First-principles data

Q: What does GW (G₀W₀@r²SCAN) give for AgZn2GaTe4 [I-42m]?
A: The theoretical electronic band gap is 1.85 eV.

Task: estimate the HSEsol+SOC result for In₂Ga₂SbAs₃ [Cm].
Answer: theoretical electronic band gap 0.31 eV

Q: What does GW (G₀W₀@PBEsol) give for Mg₃Be₂CdTe₆ [Cm]?
A: The theoretical electronic band gap is 3.13 eV.

Task: estimate the DD-PBE0 result for CaAgSeBr [R3̄m] (with the lattice vectors of CaAgSeI).
Answer: theoretical electronic band gap 3.19 eV